Task: estimate the r²SCAN result for triclinic Fe2CoAs2P4 (#2).
Answer: density 6.09 g/cm³, energy above competing phases 52 meV/atom and cohesive energy 4.06 eV/atom